DFT (r2SCAN) predicts that the (404̄1) twin in WC-type MoP has a r_max of interstitial sites (site centre to nearest nucleus) of 2.39 Å.